Computed values

Task: estimate the PBEsol result for platinum replacing cobalt (PtCo) (site 1 of 2) in Fe5Co3B8 in Cm, no. 8 (substitution level 1/6).
Answer: substitution energy 1.4 eV

Q: What does rVV10 give for I substituting for Te (site 1 of 3) in Mo4Se5Te3 in P1 (1 in 6) (remark: doubtful: it relaxed to a cell whose proportions differ from the given one's by over 8%)?
A: The substitution energy is 0.6 eV.

Q: What does r2SCAN give for bismuth replacing magnesium (BiMg) in MgPbSe2 in R3m, no. 160 (substitution level 1/7)?
A: The substitution energy is 2.7 eV.

Q: What does r2SCAN give for sodium replacing calcium (NaCa) (4-fold site) in Ca5Ga3 in Fmmm, no. 69 (substitution level 1/20)?
A: The substitution energy is 0.6 eV.

Task: estimate the r2SCAN+SOC result for phosphorus replacing tellurium (PTe) in CuSbTe in P213, no. 198 (substitution level 1/8) (remark: doubtful: it includes the strain energy of another functional's geometry).
Answer: substitution energy 0.5 eV

Task: estimate the PET-OMAD-S (machine-learned potential) result for iodine replacing tellurium (ITe) (site 2 of 3) in CdHg3Te4 in Pmn21, no. 31 (substitution level 1/16).
Answer: substitution energy -0.4 eV

Q: What does SevenNet-l3i5 (machine-learned potential) give for Sn substituting for Ta in 2H-TaS2 in P63/mmc (1 in 8) (remark: doubtful: it includes the strain energy of another functional's geometry)?
A: The substitution energy is 3.5 eV.

Task: estimate the PBEsol result for arsenic replacing phosphorus (AsP) in Mo3P in C2, no. 5 (substitution level 1/8).
Answer: substitution energy 1.4 eV

Q: What does PBEsol give for magnesium replacing gallium (MgGa) (site 1 of 4) in Ga4PSb3 in R3m, no. 160 (substitution level 1/16)?
A: The substitution energy is 0.4 eV.

Task: estimate the OFR2 result for carbon replacing nitrogen (CN) (site 1 of 3) in ZrNb2N3 in P-6m2, no. 187 (substitution level 1/24) (remark: doubtful: it includes the strain energy of another functional's geometry).
Answer: substitution energy 1.6 eV

Q: What does HSE06 give for lithium replacing zinc (LiZn) in Mg5Ag2Zn in Pbam, no. 55 (substitution level 1/4)?
A: The substitution energy is -0.1 eV.

Q: What does MACE-MPA-0 (machine-learned potential) give for palladium replacing cobalt (PdCo) in Co2ZrSi2 in I4/mmm, no. 139 (substitution level 1/10)?
A: The substitution energy is 0.3 eV.

Q: What does HSE06 give for Bi substituting for Mg (site 2 of 2) in MgS in Pmmn (1 in 24)?
A: The substitution energy is 3.9 eV.

Task: estimate the r2SCAN result for cadmium replacing aluminum (CdAl) (next to 8 Al, 2 Nb, 1 Ta and 1 W) in TaNbWAl9 in Fmm2, no. 42 (substitution level 1/27).
Answer: substitution energy 0.9 eV

Task: estimate the HSE06 result for lanthanum replacing strontium (LaSr) in SrPdIn4 in P21/m, no. 11 (substitution level 1/4).
Answer: substitution energy -0.8 eV

Task: estimate the r2SCAN result for indium replacing germanium (InGe) in Sc2CoAl4Ge2 in I4/mmm, no. 139 (substitution level 1/8).
Answer: substitution energy 1.0 eV

Task: estimate the MACE-MPA-0 (machine-learned potential) result for bromine replacing tellurium (BrTe) in Cu2HgSiSe2Te2 in C2, no. 5 (substitution level 1/8).
Answer: substitution energy -0.1 eV

Q: What does AM05 give for platinum replacing iridium (PtIr) in TiIrCuAl in F-43m, no. 216 (substitution level 1/8) (remark: doubtful: it includes the strain energy of another functional's geometry)?
A: The substitution energy is -0.3 eV.

Q: What does HSE06 give for antimony replacing germanium (SbGe) (6-fold site) in BaGe7P12 in R-3, no. 148 (substitution level 1/14)?
A: The substitution energy is 0.9 eV.

Q: What does LDA give for W substituting for Zr in ZrV2O7 in Pa-3 (1 in 4) (remark: doubtful: it includes the strain energy of another functional's geometry)?
A: The substitution energy is 3.9 eV.

Task: estimate the r2SCAN+rVV10 result for potassium replacing barium (KBa) in NaBa3RuO6 in R-3c, no. 167 (substitution level 1/12) (remark: not the ground state).
Answer: substitution energy 3.7 eV

Task: estimate the LDA result for antimony replacing tellurium (SbTe) in KNaCu2Te2 in P-3m1, no. 164 (substitution level 1/8) (remark: doubtful: it includes the strain energy of another functional's geometry).
Answer: substitution energy 1.1 eV

Task: estimate the MACE-MPA-0 (machine-learned potential) result for zinc replacing aluminum (ZnAl) (next to 5 Al, 8 Cu and 1 Zr) in ZrCu7Al5 in Cm, no. 8 (substitution level 1/10).
Answer: substitution energy 0.4 eV

Q: What does MACE-MPA-0 (machine-learned potential) give for strontium replacing ruthenium (SrRu) in RuSn2 in I4/mcm, no. 140 (substitution level 1/8)?
A: The substitution energy is 1.2 eV.